Computed values

Pu3Rb4SnTe8 [R-3m, No. 166]
functional: r2SCAN+rVV10
absolute local spin moment on Pu including SOC: 4.63 μB
net μ_spin (SOC): 13.64 μB per formula unit

Cr3Ir2Rh3 [Immm, No. 71]
functional: DFT-r2SCAN
absolute local spin moment on Cr including SOC: 2.75 μB
absolute local spin moment on Ir including SOC: 0.40 μB
net μ_spin (SOC): 1.86 μB per formula unit

KO4PuRb [Cmcm, No. 63]
functional: r2SCAN+U
absolute local spin moment on Pu including SOC: 1.68 μB
net μ_spin (SOC): 1.85 μB per formula unit

F6Fr2HgNa [Fm-3m, No. 225]
functional: DFT-r2SCAN
absolute local spin moment on Hg including SOC: 0.29 μB
net μ_spin (SOC): 0.97 μB per formula unit

Ni3Rh4W [Pmma, No. 51]
functional: DFT-r2SCAN
absolute local spin moment on Ni including SOC: 0.60 μB
absolute local spin moment on Rh including SOC: 0.27 μB
net μ_spin (SOC): 2.57 μB per formula unit

BaSrInWO6 [C2/c]
functional: r2SCAN+U
absolute local spin moment on W including SOC: 0.41 μB

IrNp3O12Rb2 [P1, No. 1]
functional: r2SCAN+U
absolute local spin moment on Np including SOC: 0.94 μB
net μ_spin (SOC): 0.11 μB per formula unit

Cl6KLiPu [P-31c, No. 163]
functional: r2SCAN+rVV10
absolute local spin moment on Pu including SOC: 3.66 μB

Tl3Pu2SbSe6 [C2/m]
functional: r2SCAN+rVV10
absolute local spin moment on Pu including SOC: 4.64 μB

Cs2ScPaTe4 [P2/m]
functional: r2SCAN+rVV10
absolute local spin moment on Sc including SOC: 0.20 μB
absolute local spin moment on Pa including SOC: 1.23 μB

AuF2 (gold difluoride) [Cmce, No. 64]
functional: r2SCAN+rVV10
absolute local spin moment on Au including SOC: 0.41 μB

Br6FeTh [C2/c, No. 15]
functional: r2SCAN+U+rVV10
absolute local spin moment on Fe including SOC: 3.65 μB

NiIr2 [Cmcm]
functional: DFT-r2SCAN
absolute local spin moment on Ni including SOC: 0.17 μB

Au6HfTi [C2/m, No. 12]
functional: DFT-r2SCAN
absolute local spin moment on Ti including SOC: 0.63 μB

HfRb3Te6U2 [C2/m, No. 12]
functional: r2SCAN+rVV10
absolute local spin moment on U including SOC: 2.64 μB
absolute local spin moment on Hf including SOC: 0.37 μB

PuSe4SrTl2 [P2/m, No. 10]
functional: r2SCAN+rVV10
absolute local spin moment on Pu including SOC: 4.09 μB

Am2CeO6 [P-3m1, No. 164]
functional: DFT-r2SCAN
absolute local spin moment on Am including SOC: 4.62 μB
net μ_spin (SOC): 9.67 μB per formula unit

Cs2PaSc2Te6 [C2/m, No. 12]
functional: r2SCAN+rVV10
absolute local spin moment on Pa including SOC: 0.95 μB
net μ_spin (SOC): 0.93 μB per formula unit

AuBa4Ga [P4/mmm, No. 123]
functional: r2SCAN+rVV10
absolute local spin moment on Ga including SOC: 0.19 μB
net μ_spin (SOC): 1.03 μB per formula unit

Ni6SbZn [P-6m2, No. 187]
functional: DFT-r2SCAN
absolute local spin moment on Ni including SOC: 0.27 μB

CrSnS2 [P21/m]
functional: r2SCAN+rVV10
absolute local spin moment on Cr including SOC: 2.63 μB

Gd2GeO8W [I-4, No. 82]
functional: DFT-r2SCAN
absolute local spin moment on Gd including SOC: 6.86 μB

CuMnPtS4 [Imma]
functional: DFT-r2SCAN
absolute local spin moment on Mn including SOC: 3.66 μB

Ba2IrO4Rb [I4/mmm, No. 139]
functional: DFT-r2SCAN
absolute local spin moment on Ir including SOC: 0.80 μB